## Cs2SrSn2S4 (space group C2/m)
LDA results
remark: without LO-TO splitting
ω$_{max}$(Γ): 295 cm⁻¹

## RuNi$_4$Ga$_5$ (space group P4/mmm, tetragonal), (110) facet, 8.3 Å thick layer
PBEsol results
workfunction: 4.83 eV

## Sc$_5$PdGa$_4$ (space group P4/mmm, tetragonal)
r2SCAN+SOC results
remark: doubtful: it includes the strain energy of another functional's geometry
formation enthalpy: -0.72 eV atom⁻¹

## H$_3$OBr, neutral Br monovacancy ($\mathrm{V_{Br}}$) in a sheet, calculated in a cell of 35 atoms
MS-B86bl results
remark: doubtful
conduction band minimum below the vacuum level: 2.56 eV

## Ti$_2$WGe$_2$ (space group P4/mbm, tetragonal)
PBEsol results
softest optical mode frequency at q = 0 (negative if unstable): 87.63 cm⁻¹

## Fr$_2$MgF$_4$ (space group I4/mmm, tetragonal), (100) facet, 8.4 Å thick layer
HSE06 results
ionization potential: 7.20 eV

## Hf2ZrNi2Si3 (space group C2/m)
WC results
DOS near E$_F$ (about ±0.4 eV): 0.535 states/eV per atom

## Rb4BeP2 (space group R-3m), (11-20) surface, 5.7 Å film
HSE06 results
surface energy σ: 0.20 J/m2

## Sr3Mg2In9 (space group C2/m), neutral Mg vacancy, 28-atom cell, from the pure elements
PBEsol results
E$_f$: 0.56 eV

## Ni$_2$CuAl (space group R$\bar{3}$m, rhombohedral), Si incorporated on the Al sublattice ($\mathrm{Si_{Al}}$), Si doping level: 12.5%
BEEF-vdW results
DOS near E$_F$ (about ±0.4 eV): 1.041 states/eV per atom

## MgPbSSe (space group P$\bar{6}$m2, hexagonal), (11$\bar{2}$0) facet, 8.0 Å thick layer
HSE06 results
calculated electronic band gap: 2.33 eV

## Zr$_5$C$_4$N (space group Immm, orthorhombic)
HSE06 results
DOS near E$_F$ (about ±0.2 eV): 0.130 states/eV per atom